At the LAK on r²SCAN geometries level, an In atom (neighbours O at 2.13, 2.14, 2.15, 2.16 and 2.25 Å; nearest metal In at 3.18 Å; 4.89 Å from the defect) at an O vacancy with one H 2.7 Å away (charge 0; as H on metal; the missing O was bonded to 1 In, 1 Ga and 1 Zn; the metals nearest to the vacant site are In at 2.0 Å, Zn at 2.1 Å, Zn at 2.3 Å, Zn at 3.1 Å and In at 3.2 Å) in amorphous form of InGaZnO4 (remark: not checked against measurements; a learned potential made the glass; the structure isn't a minimum in HSE06; it may ionize in a larger cell; the isotropic part lacks core polarization; this form is never the stable one in HSE06) shows a ¹¹⁵In Fermi contact hyperfine coupling of 246 MHz, a ¹¹⁵In hyperfine interaction along the principal axis of weakest coupling of 242 MHz, a middle eigenvalue of the In-115 hyperfine matrix (ordered by magnitude) of 242 MHz and a largest-magnitude eigenvalue of the In-115 hyperfine matrix of 253 MHz.
At the harmonic transition-state theory on rev-vdW-DF2 level, CH3CH2I* dissociation to CH3CHI* + H* on C6H6/Mo(110) with 1.7 C6H6 species/nm² (1.75 nm² of surface per periodic cell) (remark: this method missed its lab check on clean surfaces' barriers; any barrier to entering the layer is left out; only an estimate, as no saddle converged; may be too fast, as any rise to the separated fragments isn't counted; a reactant or product has no intact minimum; further bonds break past the saddle) shows a log10(sr) at 300 °C, with sr the reactive sticking coefficient without blocking by the layer of 0.0.
According to r²SCAN+rVV10, the etch step F2(g) → F (on a further Ge) + F (on the site's neighbour Ge and a further Si), with the surface's Ge-Si parted (the first reaction of F2 near the Ge-Ge back bond of (*Ge)(*Si)(*SiF)GeF) on (2×1) Si0.5Ge0.5(100) with one fluorine atom chemisorbed on each atom of the surface dimers (near the site: one Ge that starts bonded to Si at 2.37, Ge at 2.43, Ge at 2.45 and Ge at 2.45 Å, 1.22 nm² cell) (remark: not checked against measurements; one random arrangement of the alloy) has an E_ads of the reactant (negative if bound) of -0.26 eV and a relative energy of the product (separated reactants = 0) of -5.24 eV.
According to PBEsol on r²SCAN+rVV10 geometries, Ti-site co-substituted BaTiO3 perovskite (1 Al + 1 Nb, 8-f.u. cell) (lowest-energy config. found, stress = 0, SG Cm, pseudocubic a ≤ b ≤ c) (remark: not checked against measurements) has an a-axis Born effective charge averaged over the Nb atoms of 8.10 e, a ⟨Z*bb⟩ of Nb of 8.10 e, a ⟨Z*cc⟩ of Nb of 6.29 e, an a-axis Born effective charge averaged over the Al atoms of 4.18 e, a ⟨Z*bb⟩ of Al of 4.18 e and a ⟨Z*cc⟩ of Al of 4.18 e.
According to r²SCAN+rVV10//rev-vdW-DF2, the transfer of one hydrogen atom from Ni(CH2CHCH2)2* to the surface, leaving Ni(CH2CHCH2)(CH2CHCH)*, on NiAl(110) (Al/Ni-terminated, 6.4 preadsorbed CH3/nm²) (0.94 nm² of surface per periodic cell) (remark: the same calculation in rev-vdW-DF2 missed its lab check on clean surfaces' barriers; the barrier may be far too high, as the path may not begin at the reactant's lowest pose) has an Ea from the adsorbed reactant of 1.13 eV and a transition-state level on the energy profile, with the gas-phase reactant as zero of 0.53 eV.
According to harmonic transition-state theory on optB88-vdW//rev-vdW-DF2, the surface reaction Al(C2H5)3(ads) + RuCl4(ads) → Al(C2H5)3Cl(ads) + RuCl3(ads) on Al/Ru-terminated RuAl(110) (remark: the same calculation in rev-vdW-DF2 missed its lab check on barriers; a bond is so stretched that an adsorbate may be little more than its pieces; close to its periodic image, so may depend on the cell's size; the path's real top is probably higher; only an estimate, as no saddle converged; further bonds break past the saddle) has a base-10 logarithm of the per-site reverse rate constant in s⁻¹ at 300 °C and unit coverages of 5.7.
According to harmonic transition-state theory on rev-vdW-DF2, Rh(c-CCHCHCHCH)(CH2CHCHCH2)* → Rh(CH2CHCHCH2)* + c-CCHCHCHCH* on Rh(100) (remark: this method missed its lab check on barriers; an adsorbate's ring lies on the surface, and has nearly left its metal) has a lg(k_fwd/s⁻¹) at 200 °C of 3.9, a lg(k_fwd/s⁻¹) at 300 °C of 5.4 and a lg(k_fwd/s⁻¹) at 400 °C of 6.5.
At the DFT-HSE06 level, H_i near the a-La2O3/a-HfO2 interface (on the a-La2O3 side, 1.2 Å from interface 1, bonds: 1 O at charge +1, 3 La at charge -1) (remark: one site in one model; includes a wider rearrangement of the stack; not converged with the cell's size; this method missed its lab check; includes rebonding) shows a mass-weighted distortion ΔQ (+1/-1) of 27.0 amu^½ Å.
At the RPBE level, GaSb (gallium(III) antimonide) (F-43m) (uniaxial strain ⊥ (100), zero transverse strain) shows a tensile Cauchy stress σ at a strain of 18% of 8.53 GPa, a tensile Cauchy stress σ at a strain of 21% of 9.20 GPa, a tensile Cauchy stress σ at a strain of 24% of 9.68 GPa, a tensile Cauchy stress σ at a strain of 27% of 10.0 GPa, a tensile Cauchy stress σ at a strain of 30% of 10.2 GPa and a tensile Cauchy stress σ at a strain of 33% of 10.3 GPa.
At the B3LYP-D4/C-PCM level, the aqueous cleavage of the Si-O bond of Si(C(CH3)3)(CH3)2-OSiH3 (a cluster model of a silylated oxide or low-k film) by water (extra explicit H2O: 3, medium: pure water, mechanism: direct with no adduct) (remark: this method missed its lab check) shows a Gibbs free energy rise ΔG (25 °C, between the two barrier-defining points of ωB97M-V) of 165.6 kJ/mol.
At the DD-PBE0 on HSE06 geometries level, S(O)–O(i) in quartz (silicon(IV) oxide) (P3_221) (charge +1, spin 1/2, about C1 symmetry, nucleus: Si with 3 O at 1.57 to 1.59 Å and 1 S at 2.17 Å, 2.17 Å from the atom with the most spin) (remark: the isotropic part lacks core polarization) shows an A_iso(²⁹Si) of 18.8 MHz and an anisotropic ²⁹Si hyperfine constant b (A∥ = a + 2b) of 0.55 MHz.
At the r²SCAN on HSE06 geometries level, the point defect Zn(Hf) in HfSiO4 (hafnium(IV) silicate) (I4_1/amd) (charge -1, spin 1/2, about Cs symmetry, nucleus: Si with 4 O at 1.57 to 1.67 Å, 1.67 Å from the atom with the most spin) (remark: this charge is never the stable one) shows a Voronoi atomic spin population ρ of -0.016 electrons.
At the r²SCAN on HSE06 geometries level, V(C)–V(C) in C (carbon) (Fd-3m) (charge -1, spin 1/2, about Cs symmetry, nucleus: C with 3 C at 1.50 Å, with the most spin, mean of 2 alike) (remark: may be spin-contaminated; in a test radical the isotropic part was over 25% off the all-electron value) shows an isotropic ¹³C hyperfine coupling constant of 299 MHz and a b(¹³C) (where A∥ = a + 2b) of 54.9 MHz.
According to HSE06 on r²SCAN geometries, cubic BN (F-43m) with Ge on 6.25% of the B sites (5.3×10²¹ cm⁻³) (periodic array of neutral dopants, at the undoped r2SCAN lattice, no spin-orbit coupling) (remark: this method missed its lab check) has a rigid-band electron optical effective mass of the undoped host at equal carrier density of 0.468 m0 and a ħω_p (unscreened, undoped host in the RBA, equal electron density) of 3.96 eV.
According to r²SCAN+rVV10, the reaction Si-O + H2S → Si-SH + H-O of one molecule with one Si-O bond in amorphous carbon-doped silicon oxide (SiCOH) with a methyl/Si molar ratio of one third (represented by Si30C10O55H30) (at one 1.63 Å bond picked for a low product, with the attacked Si bonded to 3 O and 1 C, and the leaving O to 2 Si at an angle of 151° to the bond, at the transition state) (remark: the glass is a bond-switching model) has a partial-Hessian imaginary frequency (remaining host atoms fixed) of 74 cm^-1, a leaving-group distance d(Si–O_lg) at the attacked Si of 1.91 angstrom, a distance of the molecule's sulfur atom from the attacked silicon atom of 2.58 angstrom, a d(S_molecule–H_transferred) of 1.71 angstrom and a distance d(O–H) between the leaving and transferred atoms of 1.12 angstrom.
At the rev-vdW-DF2//r²SCAN+rVV10 level, the reaction OH(surface) + 1/2 Br2(g) → Br(surface) + 1/2 O2(g) + 1/2 H2(g) on hydroxylated bixbyite Y2O3 (111) surface, bridging OH density 3.1 nm⁻², following replacement of 2.1 OH nm⁻² by Br (simulation cell with a 1.94 nm² cross-section parallel to the surface) (remark: not checked against measurements) shows an average reaction energy from zero to this coverage of 1.09 eV.